Simulation summary

Crystal	Symmetry	Case	Functional	Theoretical energy gap [eV]
KAgF2	P63/mmc	-1.5% biaxial strain in the (11-20) plane	HSE06	3.57